- tetragonal MnPt9Zn2 [P4/mmm]: r²SCAN + spin-orbit coupling orbital moments (spins along c, Mn) 0.025 μB, orbital moments (spins along a, Mn) 0.030 μB
- tetragonal CaGe3Pt [I4mm]: r2SCAN field gradient Vzz (Pt) -9.42 ×10²¹ V/m², field gradient's asymmetry (Pt) 0.00
- rhombohedral Ir2NiV [R-3m]: r2SCAN field gradient's asymmetry (Ni) 0.23, field gradient Vzz (Ir) 4.60 ×10²¹ V/m², field gradient's asymmetry (Ir) 0.37
- orthorhombic Cs2S4Zn3 [Ibam]: r²SCAN+rVV10 and r²SCAN hole polaron mass 3.2 m_e
- tetragonal CaIn6Ir [P4/mmm], 193Ir nuclear gamma resonance (NGR) spectrum: r2SCAN quadrupole splitting (Ir) -0.24 mm/s, field gradient Vzz (Ir) -1.54 ×10²¹ V/m², field gradient's asymmetry (Ir) 0.00
- monoclinic In2La2Sc [C2/m]: r2SCAN field gradient Vzz (Sc) -1.29 ×10²¹ V/m², field gradient's asymmetry (Sc) 0.59, quadrupole coupling size (Sc) 6.84 MHz, highest NQR line (Sc) 1.41 MHz
- hexagonal La6RuSn2 [P-62m]: r2SCAN field gradient Vzz (Ru) 2.28 ×10²¹ V/m², field gradient's asymmetry (Ru) 0.00, quadrupole coupling size (Ru) 25.4 MHz, highest NQR line (Ru) 7.62 MHz, field gradient Vzz (Sn) -1.66 ×10²¹ V/m², field gradient's asymmetry (Sn) 0.00
- GaNb3(PO4)6 [R3], at 300 K: r2SCAN frequency below which heat is carried in 100 nm grains (50%) 89 cm-1, frequency below which heat is carried in 100 nm grains (90%) 248 cm-1
- orthorhombic Ni10YZr [Pmmm]: r²SCAN + spin-orbit coupling magnetic anisotropy constant 0.18 MJ/m³, magnetic anisotropy energy 0.017 meV per magnetic atom, magnetic anisotropy field 1.8 T, magnetic hardness parameter 1.87, bound on the energy product 13 kJ/m³
- orthorhombic AlIrLa [Pnma]: r2SCAN field gradient Vzz (Ir) 19.8 ×10²¹ V/m², field gradient's asymmetry (Ir) 0.06
- KH4C2PO6 [P21]: r2SCAN rms displacement at 298 K (O, a) 0.163 Å, rms displacement at 298 K (O, b) 0.146 Å, rms displacement at 298 K (O, c) 0.148 Å
- tetragonal Cu2MoSe4 [P-42m], manganese substituting for copper, under the most favorable growth conditions for the defect: r²SCAN+rVV10 with HSE06 band edges formation energy with Fermi level in mid gap 1.21 eV
- monoclinic Cu2HgS3SiTe [Cm], nitrogen substituting for sulfur, 2a position with (x, y, z) = (0.89, 0, 0.73): HSE06 (remark: further charges may be stable) transition level above valence band (0/-1) 0.52 eV, transition level below conduction band (0/-1) 0.69 eV
- double perovskite CuIrLa2O6 [P-1], 193Ir nuclear gamma resonance (NGR) spectrum: r2SCAN mean isomer shift against Ir metal -0.95 mm/s
- ZrC(100) contact to monolayer BiOCl: r²SCAN+rVV10 with HSE06 band edges (remark: this method failed a lab check: a barrier's change between two contacts, against spectra) electron barrier -0.427 eV
- orthorhombic Ir2Mg5Rh [Pbam]: r2SCAN field gradient Vzz (Ir) 10.4 ×10²¹ V/m², field gradient's asymmetry (Ir) 0.73, quadrupole coupling size (Ir) 206 MHz, highest NQR line (Ir) 112 MHz
- monoclinic MgNa2O8P2Sr [C2/c], p-type transport: HSE06 + spin-orbit coupling (remark: The holes are so heavy that they may hop rather than move in bands, which the calculation assumes) highest power factor over relaxation time (300 K) 13 ×10¹⁰ W/(m K² s), highest power factor over relaxation time (600 K) 18 ×10¹⁰ W/(m K² s)
- trigonal BaO6SnTe [P312]: r2SCAN rms displacement at 298 K (Ba, c) 0.079 Å, rms displacement at 298 K (Ba, perpendicular to c) 0.101 Å, rms displacement at 298 K (Sn, c) 0.087 Å, rms displacement at 298 K (Sn, perpendicular to c) 0.065 Å, rms displacement at 298 K (Te, c) 0.080 Å, rms displacement at 298 K (Te, perpendicular to c) 0.062 Å
- orthorhombic IOF3 (iodine oxide trifluoride) [P212121], CB electrons: HSE06 + spin-orbit coupling highest power factor over relaxation time (900 K) 16 ×10¹⁰ W/(m K² s)
- C7H7NO6Sr [P-1], Cl on O's site, site 2i at 0.35 0.85 0.47, in equilibrium with the phases into which the crystal would decompose: r²SCAN+rVV10 with HSE06 band edges formation energy with Fermi level at valence band top (charge +1) -0.63 eV
- hexagonal Cu3O19Ta7 [P63/m], p-type transport: HSE06 Seebeck coefficient at 600 K (doping 1e+18 per cm³) 751 μV/K, Seebeck coefficient at 600 K (doping 1e+19 per cm³) 553 μV/K, Seebeck coefficient at 600 K (doping 1e+20 per cm³) 356 μV/K, Seebeck coefficient at 600 K (doping 1e+21 per cm³) 164 μV/K
- rhombohedral Fe8GaZr3 [R3m]: r²SCAN + spin-orbit coupling magnetic anisotropy constant -0.19 MJ/m³, magnetic anisotropy energy -0.026 meV per magnetic atom
- P-62m CaAgAs(10-10) on Pnma GeS(100): r²SCAN+rVV10 interface dipole -0.31 eV
- monoclinic CaGe2IrLa [C2/m]: r2SCAN field gradient Vzz (Ir) 40.4 ×10²¹ V/m², field gradient's asymmetry (Ir) 0.21, quadrupole coupling size (Ir) 798 MHz, highest NQR line (Ir) 402 MHz
- Ag5AuZn4 [C2/m], 197Au Mössbauer spectrum: r2SCAN quadrupole splitting (Au) 1.27 mm/s, field gradient Vzz (Au) 11.6 ×10²¹ V/m², field gradient's asymmetry (Au) 0.45
- monoclinic Au4La3Pt2 [C2/m]: r2SCAN field gradient Vzz (Pt) 31.0 ×10²¹ V/m², field gradient's asymmetry (Pt) 0.91
- non-crystalline silicon lanthanum oxide (La/(Si+La) = 0.4): r²SCAN+U with HSE06's shift (remark: a learned potential made the glass) computed Tauc gap 6.272 eV, refractive index at 633 nm 1.759
- BaMo2O5(SeO3)2 [Cmc21], at 300 K: r2SCAN frequency below which heat is carried (50%) 40 cm-1, frequency below which heat is carried (90%) 280 cm-1
- trigonal Ge3Se2Te [P3m1], missing tellurium atom: HSE06 (remark: further charges may be stable) transition level above valence band (+2/-2) 0.01 eV, transition level below conduction band (+2/-2) 0.69 eV
- trigonal SiO2(10-10)/La4Ti3O12(0001) junction: r²SCAN+rVV10 with HSE06 band edges valence offset (film less substrate) -1.71 eV, conduction offset (film less substrate) 1.66 eV
- Zr4PtAu [P4/mcc]: r2SCAN field gradient Vzz (Au) 4.79 ×10²¹ V/m², field gradient's asymmetry (Au) 0.00, quadrupole coupling size (Au) 63.4 MHz, highest NQR line (Au) 31.7 MHz
- tetragonal Pb3Se4Sn [P4/mmm], 119Sn nuclear gamma resonance (NGR) spectrum: r²SCAN+rVV10 quadrupole splitting (Sn) 0.03 mm/s, field gradient Vzz (Sn) -0.31 ×10²¹ V/m²